Calculated properties

crystal	space group	case	method	result
Ta3VC2P2	P-3m1	-	DFT-PBEsol	calculated energy gap 0.00 eV
orthorhombic InGaPSb	P222$_1$	-	DFT-PBEsol	θ$_D$ from elastic constants 265.3 K
A15 V$_3$Ge	Pm$\bar{3}$n	uniaxial strain ∥ [110]: +1.5%	rSCAN	electronic density of states near the Fermi level (within about 0.2 eV) 1.380 states/eV per atom; E(ε) − E(0) 0.454 meV atom⁻¹; uniaxial stress (+ tensile, − compressive) 1.640 GPa
Cs3K2AuBi2	R-3m	+1.8% shear strain between [0001] and [11-20]	DFT-r2SCAN	directionally averaged hole effective mass (harmonic mean) 0.886 m₀; E(ε) − E(0) 0.218 meV atom⁻¹; τ$_{shear}$ 0.089 GPa